Crystal & Symmetry & Case & Method & Result \\
\hline
intermetallic Mg$_2$NbIn & P4/mmm & Zn substitutional on In, site fraction 1/8 & PBEsol & density of states within about 0.4 eV of the Fermi level 0.416 states/eV per atom \\
BaInVF6 & P3m1 & neutral V interstitial, 27-atom cell, from the pure elements & r2SCAN & formation energy 0.47 eV \\